Simulation summary

gaseous ZrF4(NHMe2), name: (dimethylamine)tetrafluorozirconium / ωB97X-D3(BJ) / distance from the zirconium centre to a ligand fluorine atom 1.925 Å / internuclear separation R(Zr–N) 2.421 Å / minimum F-Zr-F angle 100 ° / widest F–Zr–F angle 118 ° / minimum F-Zr-N angle 80 ° / max. bond angle F-Zr-N 180 °